[r2SCAN meta-GGA] β-Si3N4, Mg_Si-C_N pair, -1 charge state, on the 3-fold coordinated N site (N–Si = 1.73 Å): net Bader charge of one nitrogen atom located 2.8 Å from the centre of the defect = -2.32 e, net Bader charge of one nitrogen atom located 3.1 Å from the centre of the defect = -2.32 e, average Bader charge of 3 Si atoms 3.4 Å from the defect center = 3.07 e, net Bader charge of one nitrogen atom located 3.5 Å from the centre of the defect = -2.32 e, average Bader charge of 2 Si atoms 3.6 Å from the defect center = 3.09 e, net Bader charge of one nitrogen atom located 3.7 Å from the centre of the defect = -2.32 e
[r2SCAN on r2SCAN+rVV10 geometries] clean (10-10)-oriented AlN surface, N atom (bonded to H and 2 C, and to Al of the surface; donating an H bond to N) of intact adsorbed HNMe2, adsorption density 1.08 nm⁻²: ground-state q_Bader(N) = -1.38 e, QTAIM charge of N in the presence of the core hole, including the hole's charge = -1.29 e, change in adsorbate Bader electron population from the ground state to the core-hole state (overestimates electron transfer) = 0.20
[r2SCAN on r2SCAN+rVV10 geometries] bare Mo(110), N atom (bonded to 3 H, and to Mo of the surface) of intact adsorbed NH3, coverage 0.89 per nm²: ground-state q_Bader(N) = -1.28 e, QTAIM charge of N in the presence of the core hole, including the hole's charge = -1.42 e, change in adsorbate Bader electron population from the ground state to the core-hole state (overestimates electron transfer) = 0.50
[r2SCAN meta-GGA] wurtzite GaN in P6_3mc, No. 186, V_N-Ge_Ga pair, charge 0, atom: N with 3 Ga at 1.93 to 1.96 Å and 1 Ge at 1.98 Å, 2.0 Å from the defect (remark: the vacancy's electrons may be shared out unevenly): N Bader charge q (ground state) = -1.60 e, Bader charge difference Δq of N (defective minus pristine crystal) = 0.01 e
[r2SCAN on r2SCAN+rVV10 geometries] 1 ML H(fcc)/Ru(0001), N atom (in C6H19N2Si, which has no bond to the surface; bonded to H, 2 C and Si) of reacted SiMe2(NMe2)2 (turned into C6H19N2Si (with H from the slab, with no bond to the surface)), adsorption density 0.99 nm⁻² (remark: other products may be lower): ground-state q_Bader(N) = -1.40 e
[r2SCAN on r2SCAN+rVV10 geometries] α-cristobalite SiO2(101) with 4.9 single silanols per nm², N atom (in BClH2N; bonded to 2 H and B; accepting an H bond from O, donating an H bond to O) of the adsorbed product of the step O-BCl2* + NH3 → O-BCl(NH2)* + HCl (earlier: BCl3 binds at O-H and loses Cl as HCl), coverage 0.61 per nm² (remark: the product may have lower forms): ground-state q_Bader(N) = -1.65 e, QTAIM charge of N in the presence of the core hole, including the hole's charge = -1.45 e, change in adsorbate Bader electron population from the ground state to the core-hole state (overestimates electron transfer) = 0.15
[r2SCAN on r2SCAN+rVV10 geometries] uncovered (110) face of tungsten, N atom (in C6H18HfN3; bonded to 2 C and Hf) of the adsorbed product of the step Hf(NMe2)4 → Hf(NMe2)3* + NMe2*, adsorption density 0.88 nm⁻² (remark: the product may have lower forms): ground-state q_Bader(N) = -1.30 e
[r2SCAN on r2SCAN+rVV10 geometries] bare cubic TaN(100), distorted, surface N atom (bonded to 5 Ta, and to Hf of the adsorbate; 0.5 Å below the adsorbate-free surface's top heavy atom) beside intact adsorbed HfCl4, coverage 0.65 per nm² (remark: the thin slab distorts; the surface is metastable, as it has a lower form): ground-state q_Bader(N) = -1.82 e, QTAIM charge of N in the presence of the core hole, including the hole's charge = -1.49 e
[r2SCAN on r2SCAN+rVV10 geometries] bare m-ZrO2(-111) surface, N atom (in C6H18N3Zr; bonded to 2 C and Zr) of reacted Zr(NMe2)4 (split into C6H18N3Zr (on O and Zr) and C2H6N (on Zr)), adsorption density 0.75 nm⁻² (remark: other products may be lower): ground-state q_Bader(N) = -1.30 e, QTAIM charge of N in the presence of the core hole, including the hole's charge = -1.21 e, change in adsorbate Bader electron population from the ground state to the core-hole state (overestimates electron transfer) = 0.25